compound	space group	system	functional	remark	log₁₀ c_eq (dissolved C atoms per host atom, T = 100 °C)	log₁₀ c_eq (dissolved C atoms per host atom, T = 400 °C)	log₁₀ c_eq (dissolved C atoms per host atom, T = 800 °C)
IrO2	P42/mnm	interstitial C, C takes a site of O and pushes that atom out, under 1 bar each of CH4 and H2, if no compound forms	r2SCAN meta-GGA	not checked against measurements	-61.2	-31.5	-17.5